When PH₃ adsorbed on the clean m-HfO₂(001) surface (coverage 0.95 × 10¹⁴ cm⁻², molecular state) is calculated with r2SCAN+rVV10 (remark: the surface is metastable, as it has a lower form), the length of the shortest adsorbate-to-surface P-Hf bond is 2.83 Å and the largest Δd(P-H) on adsorption is -0.016 Å.